First-principles data

| crystal | space group | case | method | remark | result |
|---|---|---|---|---|---|
| Ni2P2Tm | I4/mmm, #139 | - | PBEsol | - | electronic density of states near the Fermi level (within about 0.2 eV) 2.056 states/eV per atom; electron spin polarization in an energy window around EF -81.32 %; highest spin moment of any atom 1.336 μ_B |
| CoGe4Ir2 | - | film with its surfaces parallel to the (110) planes, about 10 Å thick (on the ordered crystal's own axes) | PBEsol | - | electronic density of states near the Fermi level (within about 0.2 eV) 0.622 states/eV per atom |
| CoNi2Se4 | C2/m, #12 | (001) slab, 10.6 Å film | HSE06 | - | electronic density of states near the Fermi level (within about 0.2 eV) 0.478 states/eV per atom |
| AuAsTe4 | C2/m | - | r2SCAN+SOC | - | electronic density of states near the Fermi level (within about 0.2 eV) 0.477 states/eV per atom |
| Hf2Rh3Zr3 | Immm, #71 | - | PBEsol | - | electronic density of states near the Fermi level (within about 0.2 eV) 0.920 states/eV per atom; modulus of rigidity (Hill average) 41.62 GPa; modulus of elasticity (Hill average) 114.6 GPa; Poisson's ratio (Hill) 0.377; polycrystalline longitudinal sound velocity 4.419 km s⁻¹; shear sound speed (polycrystalline) 1.967 km s⁻¹ |
| AgPt2Sc4 | R-3m, #166 | (10-11) slab, 11.8 Å film | BEEF-vdW | - | electronic density of states near the Fermi level (within about 0.2 eV) 0.962 states/eV per atom |
| Ca3MgIn | Cmcm | - | r2SCAN | - | electronic density of states near the Fermi level (within about 0.2 eV) 0.516 states/eV per atom |
| C2Ta3 | R-3c, #167 | (10-11) slab, 6.7 Å film | MS-B86bl | - | electronic density of states near the Fermi level (within about 0.2 eV) 0.593 states/eV per atom |
| In3S2Se2 | C2/m, #12 | (110) slab, 11.1 Å film | PBEsol | - | electronic density of states near the Fermi level (within about 0.2 eV) 0.239 states/eV per atom |
| B2Co2Gd | I4/mmm, #139 | (101) slab, 9.9 Å film | r2SCAN | doubtful | electronic density of states near the Fermi level (within about 0.2 eV) 0.409 states/eV per atom; electron spin polarization in an energy window around EF 0.18 %; highest spin moment of any atom 7.176 μ_B |
| Sc2RhGeSi | C2/m | - | r2SCAN+SOC | - | electronic density of states near the Fermi level (within about 0.2 eV) 0.500 states/eV per atom |
| Mo3Ta4 | C2/m, #12 | (100) slab, 15.2 Å film | LDA | - | electronic density of states near the Fermi level (within about 0.2 eV) 0.803 states/eV per atom |
| CaNbRh2 | P4/mmm, #123 | (110) slab, 6.7 Å film | rev-vdW-DF2 | - | electronic density of states near the Fermi level (within about 0.2 eV) 0.936 states/eV per atom |
| RhS2Te | R-3m, #166 | (11-20) slab, 10.6 Å film | HSE06 | - | electronic density of states near the Fermi level (within about 0.2 eV) 0.221 states/eV per atom |
| AgSr4 | Fdd2, #43 | (010) slab, 11.3 Å film | r2SCAN | - | electronic density of states near the Fermi level (within about 0.2 eV) 0.947 states/eV per atom |
| Nb3Ru5Ti2 | - | film with its surfaces parallel to the (100) planes, about 13 Å thick ({211} on the underlying cubic axes), with Ni for the outermost Ru | r2SCAN | - | electronic density of states near the Fermi level (within about 0.2 eV) 0.570 states/eV per atom |
| IrPtSn4 | P4/mmm, #123 | (101) slab, 14.8 Å film | PBEsol | - | electronic density of states near the Fermi level (within about 0.2 eV) 0.301 states/eV per atom |
| FeHgO | C2/m, #12 | - | LDA | - | electronic density of states near the Fermi level (within about 0.2 eV) 0.733 states/eV per atom; electron spin polarization in an energy window around EF -33.76 %; highest spin moment of any atom 2.449 μ_B |
| CrV4 | R-3m, #166 | (10-11) slab, 10.3 Å film | HSEsol | - | electronic density of states near the Fermi level (within about 0.2 eV) 0.752 states/eV per atom |
| CuNi2Ti | Pmmn, #59 | (100) slab, 4.2 Å film | optPBE-vdW | - | electronic density of states near the Fermi level (within about 0.2 eV) 0.720 states/eV per atom |
| AuAg6Zn2 | C2/m | (110) surface, 11.4 Å film | PBEsol | - | electronic density of states near the Fermi level (within about 0.2 eV) 0.233 states/eV per atom |
| Hf2MgS4 | C2/m, #12 | (001) slab, 11.0 Å film | v2-sregTM | doubtful | electronic density of states near the Fermi level (within about 0.2 eV) 0.441 states/eV per atom |
| Pt2Ta | Cmcm, #63 | (001) slab, 11.8 Å film | r2SCAN | - | electronic density of states near the Fermi level (within about 0.2 eV) 0.465 states/eV per atom |
| Hf3Se6SnTe2 | Cm, #8 | nanosheet, 1 layer | r2SCAN+D3(BJ)+SOC | - | electronic density of states near the Fermi level (within about 0.2 eV) 0.141 states/eV per atom |